Calculated properties

1. RhCu7 [Fm-3m]: DFT-r2SCAN avg. Bader charge (Rh) -0.45 e, avg. Bader charge (Cu) 0.06 e
2. Ti6IrCu [I4/mmm]: DFT-r2SCAN dNN(Ti–Cu) 2.66 Å, dNN(Ti–Ir) 2.66 Å, nearest-neighbour spacing d(Ti–Ti) 2.83 Å